Formula, Space group, Functional, Remark, Volumetric mass density [g cm⁻³], experiment
YGaF6, C2/m, r²SCAN+rVV10, elastically unstable, 4.51, -
GaSe2, P1, r²SCAN+rVV10, -, 4.97, -
AgGe4Te5, I4/mmm, r²SCAN+rVV10, -, 6.73, -
La3Pt8Bi, R3m, DFT-r2SCAN, -, 15.1, -
FrPaBr6, R-3m, r²SCAN+rVV10, elastically unstable, 4.72, -
PuGa6, P4/nbm, DFT-r2SCAN, -, 8.13, -
BaLa2GeN4, Cmcm, DFT-r2SCAN, -, 6.34, -
In6Ga5, C2/m, DFT-r2SCAN, -, 6.75, -
CaNb2F11, Ibam, DFT-r2SCAN, -, 3.63, -
NiNbON, P4/nmm, DFT-r2SCAN, -, 8.03, -
Fe5O7, Cm, r²SCAN+U, -, 5.54, -
MnFe6Co2, C2/m, DFT-r2SCAN, -, 7.97, -
Pr5Tl3, I4/mcm, DFT-r2SCAN, elastically unstable, 8.57, -
Mg2CrNb2O8, C2/c, r²SCAN+U, -, 4.72, -
Hf2N, P4_2/mnm, DFT-r2SCAN, elastically unstable, 13.4, -
Mg3(BO3)2, R-3c, DFT-r2SCAN, -, 3.12, "Mg3(BO3)2 (kotoite, Pnnm): density 3.11 g/cm³"
Ag2Te2O5, Ima2, r²SCAN+rVV10, -, 6.90, -
Ca2MgGa7, P-4m2, DFT-r2SCAN, -, 4.87, -
Cr16SiC4, C2/m, DFT-r2SCAN, -, 6.66, -
SrPt2Sn2, P4/nmm, DFT-r2SCAN, -, 10.2, -
Ge2TeSe, Pmc21, r²SCAN+rVV10, -, 5.76, -
CaPaMo2O8, I-4, r²SCAN+U, -, 6.65, -
SrAl4, I4/mmm, DFT-r2SCAN, -, 2.92, density 2.948 g/cm³ (X-ray density)
ZrV(PO4)3, R3c, DFT-r2SCAN, -, 3.00, -
Ba3Sr5Ti8O24, P4/mmm, DFT-r2SCAN, -, 5.49, -
MnRu4Ge3, I4/mmm, DFT-r2SCAN, -, 10.4, -
La2MnCrO6, P2_1/c, r²SCAN+U, elastically unstable, 6.64, -
HoCuAs2, P4/nmm, DFT-r2SCAN, -, 8.54, -
BaAl2O4, Ama2, DFT-r2SCAN, -, 4.08, BaAl2O4 (P63): density 3.99 g/cm³
Ba2PtAu3In4, P-4m2, DFT-r2SCAN, -, 9.72, -
Mg5InGa4, P4/mmm, DFT-r2SCAN, -, 4.39, -
WMo2Se4S2, P3m1, r²SCAN+rVV10, -, 6.85, -